Crystal & Space group & Method & Result \\
\hline
CsRb2BP2 & C2/c & r²SCAN+rVV10 & nearest neighbours (B–P) 1.77 Å; nearest neighbours (Rb–B) 3.21 Å; nearest neighbours (Cs–B) 3.49 Å \\
ScKGe$_{2}$Cl$_{8}$ & P$\bar{1}$ & r²SCAN+rVV10 & electron effective mass 2.80 m_e \\
D023 Al$_{3}$Ti & - & r²SCAN & colour CIELAB (L*) 81; colour CIELAB (a*) -3; colour CIELAB (b*) 6; colour CIELAB (C*) 6 \\
InCuRbBr$_{6}$ & P1 & r²SCAN+rVV10 & nearest neighbours (Cu–Br) 2.43 Å; nearest neighbours (In–Br) 2.57 Å; nearest neighbours (Rb–Br) 3.34 Å \\
AuCa$_{2}$P & Amm2 & HSE & calculated band gap with spin-orbit coupling 0.00 eV \\
CuIr$_{2}$Sr$_{2}$Si$_{3}$ & Amm2 & r²SCAN & unscreened plasma energy of free electrons 2.98 eV; least unscreened plasma energy over polarisations 2.90 eV; lowest plasmon 15.62 eV; sunlight absorbed by an opaque piece 50 %; daylight through a 10 nm film 32 %; width of hyperbolic range 0.00 eV \\
NiCoY$_{2}$ & P2$_{1}$/m & r²SCAN & quadrupole coupling size (Ni) 5.43 MHz; highest NQR line (Ni) 3.01 MHz \\
Fr$_{2}$CO$_{3}$·3H$_{2}$O & P2/c & r²SCAN & formation energy -1.39 eV/atom \\